We ran SevenNet-l3i5 (machine-learned potential) on Ti3Mo3Ge2Si in No. 189 and found that its shear modulus (Hill average) is 61.32 GPa, its Young's modulus (Hill average) is 166.7 GPa, its elastic constant C11 is 285.0 GPa, its elastic constant C12 is 163.5 GPa, its elastic constant C13 is 159.7 GPa and its elastic constant C33 is 243.2 GPa. We ran SevenNet-0 (machine-learned potential) on CuHg2GaTe4 in No. 121 and found that its shear modulus (Hill average) is 11.45 GPa, its Young's modulus (Hill average) is 31.38 GPa, its elastic constant C11 is 49.00 GPa, its elastic constant C12 is 34.29 GPa, its elastic constant C13 is 36.69 GPa and its elastic constant C33 is 52.62 GPa. When AlGa3PAs2Sb in P1 is calculated with PET-OMat-S (machine-learned potential), the shear modulus (Hill average) is 38.08 GPa, the Young's modulus (Hill average) is 94.18 GPa, the highest zone-centre vibration of the computed cell is 380.4 cm⁻¹, the energy of mixing from Ga4PAs2Sb and Al4PAs2Sb in the I-4 structure is 0.601 meV/atom, the Poisson's ratio (Hill average) is 0.236 and the Vickers hardness (empirical estimate) is 5.751 GPa. When Nb3V3CoRh in No. 146 is calculated with PET-OMat-S (machine-learned potential), the shear modulus (Hill average) is 82.19 GPa, the Young's modulus (Hill average) is 216.7 GPa, the highest zone-centre vibration of the computed cell is 321.3 cm⁻¹, the energy of mixing from Nb6CoRh and V6CoRh in the Pm-3 structure is 58.28 meV/atom, the Poisson's ratio (Hill average) is 0.318 and the longitudinal speed of sound in a polycrystal is 6.134 km/s. We ran EAM (force field) on Ag10Cu3Au in Pm and found that its shear modulus (Hill average) is 32.76 GPa, its Young's modulus (Hill average) is 89.52 GPa, its highest zone-centre vibration of the computed cell is 208.8 cm⁻¹, its energy of mixing from Ag5Cu2 and Ag5Au2 in the R-3m structure is -21.93 meV/atom, its Poisson's ratio (Hill average) is 0.366 and its longitudinal speed of sound in a polycrystal is 3.796 km/s. We ran MACE-MPA-0 (machine-learned potential) on Cr2Pd3Pt3 in No. 69 and found that its shear modulus (Hill average) is 90.48 GPa, its Young's modulus (Hill average) is 236.1 GPa, its highest zone-centre vibration of the computed cell is 230.9 cm⁻¹, its energy of mixing from CrPt3 and CrPd3 in the Pm-3m structure is -19.05 meV/atom, its Poisson's ratio (Hill average) is 0.305 and its longitudinal speed of sound in a polycrystal is 4.817 km/s. We ran PET-OMAD-S (machine-learned potential) on IrAu8 in No. 139 and found that its shear modulus (Hill average) is 27.44 GPa, its Young's modulus (Hill average) is 78.35 GPa, its elastic constant C11 is 225.0 GPa, its elastic constant C12 is 150.2 GPa, its elastic constant C13 is 169.4 GPa and its elastic constant C33 is 201.2 GPa. When CsRb2Ag3Bi2 in No. 166 is calculated with PET-MAD-S 1.6 (machine-learned potential), the shear modulus (Hill average) is 8.35 GPa, the Young's modulus (Hill average) is 21.36 GPa, the elastic constant C11 is 26.14 GPa, the elastic constant C12 is 10.82 GPa, the elastic constant C13 is 10.71 GPa and the elastic constant C33 is 28.87 GPa. When Ag4CoIr3Te8 in No. 166 is calculated with MACE-MPA-0 (machine-learned potential), the shear modulus (Hill average) is 20.79 GPa, the Young's modulus (Hill average) is 56.64 GPa, the elastic constant C11 is 96.06 GPa, the elastic constant C12 is 44.28 GPa, the elastic constant C13 is 46.46 GPa and the elastic constant C33 is 171.8 GPa. We ran PET-MAD-S 1.6 (machine-learned potential) on NaMg2AlSe4 in No. 121 and found that its shear modulus (Hill average) is 15.01 GPa, its Young's modulus (Hill average) is 40.25 GPa, its elastic constant C11 is 64.15 GPa, its elastic constant C12 is 32.89 GPa, its elastic constant C13 is 37.43 GPa and its elastic constant C33 is 43.44 GPa. We ran SevenNet-l3i5 (machine-learned potential) on AgAu4In in No. 5 and found that its shear modulus (Hill average) is 9.76 GPa, its Young's modulus (Hill average) is 28.39 GPa, its highest zone-centre vibration of the computed cell is 122.2 cm⁻¹, its energy of mixing from Ag5In and Au5In in the R32 structure is -27.41 meV/atom, its Poisson's ratio (Hill average) is 0.454 and its longitudinal speed of sound in a polycrystal is 2.790 km/s. We ran DFT (PBEsol) on KHgS in C2/m and found that its shear modulus (Hill average) is 10.55 GPa, its Young's modulus (Hill average) is 28.36 GPa, its Poisson's ratio (Hill average) is 0.345, its longitudinal speed of sound in a polycrystal is 2.853 km/s and its transverse speed of sound in a polycrystal is 1.389 km/s.